{"formula": "Cl on O's site in amorphous In-Ga-Zn oxide (In:Ga:Zn = 3:1:1)", "case": "at an O site originally bonded to Zn at 2.07 Å, In at 2.12 Å, In at 2.16 Å, In at 2.22 Å, Fermi level at the conduction band minimum, against ½Cl2 and ½O2", "xc": "HSE06 (relaxed in HSE06)", "remark": "a learned potential made the glass; not checked against measurements; one site in one model", "E^f (q = +1) [eV]": 2.16}
{"formula": "Hf(CH3NCH2)(N(CH3)2)/HfN(100) (Hf/N termination)", "xc": "rev-vdW-DF2", "remark": "this method missed its lab check; the program warned about an electronic state", "formation energy w.r.t. Hf(s) + CH4(g) + NH3(g) + H2(g) [eV]": 1.73}
{"formula": "SiH2 adsorbed on Si-terminated C49-TiSi2(021) (axes a < c < b)", "xc": "r2SCAN+rVV10//rev-vdW-DF2", "remark": "the same calculation in rev-vdW-DF2 missed its lab check", "formation energy relative to SiH4(g) and H2(g) [eV]": -0.70}
{"formula": "atomic Cu adsorbed on Al-terminated θ-CuAl2(001) precovered with 15.7 Al per nm²", "case": "1.46 nm² cell", "xc": "r2SCAN+rVV10//rev-vdW-DF2", "remark": "the same calculation in rev-vdW-DF2 missed its lab check on clean surfaces; the surface itself rearranges; an adsorbed state may be short-lived", "formation energy relative to Cu(s) [eV]": -0.29, "ΔE_ads relative to the clean surface (positive = weaker adsorption) [eV]": -0.68}
{"formula": "C* on Rh(111) with 4.0 pre-adsorbed N* per nm²", "case": "1.01 nm² cell", "xc": "optB88-vdW//rev-vdW-DF2", "remark": "the same calculation in rev-vdW-DF2 missed its lab check on clean surfaces; the layer rearranges into a higher form than its reference, and a lower one may exist", "formation energy relative to CH4(g) and H2(g) [eV]": 1.86, "ΔE_ads relative to the clean surface (positive = weaker adsorption) [eV]": 0.39}
{"formula": "atomic Si adsorbed on Si-terminated tetragonal MoSi2(112)", "xc": "rev-vdW-DF2", "remark": "this method missed its lab check", "formation energy relative to SiH4(g) and H2(g) [eV]": -0.19}
{"formula": "one N atom replacing one O atom in amorphous In-Ga oxide (In:Ga atomic ratio 3:1)", "case": "at an O site originally bonded to In at 2.13 Å, In at 2.21 Å, In at 2.31 Å, In at 2.64 Å, Fermi level at the conduction band minimum, against ½N2 and ½O2", "xc": "r2SCAN", "remark": "a learned potential made the glass; not checked against measurements, and a related check on crystals missed; one site in one model", "E^f (q = +1) [eV]": 5.24, "E^f (q = -1) [eV]": 4.64}
{"formula": "F on O's site in amorphous In-Ga-Zn oxide (In:Ga:Zn = 1:3:2)", "case": "at an O site originally bonded to Ga at 1.85 Å, In at 2.06 Å, In at 2.12 Å, Zn at 2.47 Å, Fermi level at the conduction band minimum, against ½F2 and ½O2", "xc": "r2SCAN", "remark": "a learned potential made the glass; not checked against measurements; one site in one model; the ion has left its site, so it's more like an interstitial near a neutral vacancy", "E^f (q = -1) [eV]": 0.84}
{"formula": "(N2)_i in a-InGaO (In:Ga = 1:1)", "case": "at a site beside a void where it rests at charge 0 as an N2 molecule, with N bonded to no metal, and N bonded to no metal, Fermi level at the conduction band minimum, against N2 gas", "xc": "DD-PBE0", "remark": "a learned potential made the glass; not checked against measurements; without dispersion; one site in one model", "E^f (q = 0) [eV]": 0.97}
{"formula": "interstitial H near the interface of amorphous HfO2 on amorphous In3GaZn2O8", "case": "0.1 Å into the amorphous HfO2 from interface 2, bonded to 1 O at charge +1, bonded to 1 Hf + 1 In at charge -1, Fermi level at the VBM of amorphous In3GaZn2O8, against H2 molecules", "xc": "HISS", "remark": "one site in one model; not checked against measurements", "defect formation energy E_f for q = +1 [eV]": -3.37, "defect formation energy E_f for q = 0 [eV]": 2.60}
{"formula": "Mo(110) with adsorbed cyclo-C(CHCH)CHCHCHCHCH", "xc": "RPBE//rev-vdW-DF2", "remark": "the same calculation in rev-vdW-DF2 missed its lab check", "formation energy relative to CH4(g) and H2(g) [eV]": 8.30}
{"formula": "N on O's site in amorphous Ga-Zn oxide (Ga:Zn = 5:1)", "case": "at an O site originally bonded to Ga at 1.86 Å, Ga at 1.89 Å, Ga at 1.98 Å, Fermi level at the conduction band minimum, against ½N2 and ½O2", "xc": "HISS", "remark": "a learned potential made the glass; not checked against measurements, and a related check on crystals missed; one site in one model; may include the glass's own relaxation", "E^f (q = +1) [eV]": 7.03, "E^f (q = -1) [eV]": 2.65}
{"formula": "atomic H adsorbed on Ir(111) precovered with 2.5 (MeCp) per nm²", "case": "1.61 nm² cell", "xc": "r2SCAN+rVV10//rev-vdW-DF2", "remark": "the same calculation in rev-vdW-DF2 missed its lab check on clean surfaces", "formation energy referenced to gas-phase H2 [eV]": -0.57}
{"formula": "interstitial H near the interface of SiO2 on Si0.75Ge0.25(001) strained to Si", "case": "1.9 Å into the amorphous SiO2 from interface 2, bonded to 1 O at charge +1, bonded to 1 Si at charge -1, Fermi level at the VBM of Si0.75Ge0.25, against H2 molecules", "xc": "r2SCAN", "remark": "one site in one model; a lower state of another sort isn't counted; the H stays a proton, with its electrons on the stack's own atoms; not checked against measurements", "defect formation energy E_f for q = 0 [eV]": 1.51}
{"formula": "Ru(CH2CHCCH2) adsorbed on Ru(10-15)", "xc": "RPBE//rev-vdW-DF2", "remark": "the same calculation in rev-vdW-DF2 missed its lab check", "formation energy referenced to solid Ru and gas-phase CH4 and H2 [eV]": 4.38}
{"formula": "BO adspecies on the Si termination of NbSi2(10-12)", "xc": "RPBE//rev-vdW-DF2", "remark": "the same calculation in rev-vdW-DF2 missed its lab check", "energy of formation from BH3(g), H2O(g) and H2(g) [eV]": -1.33}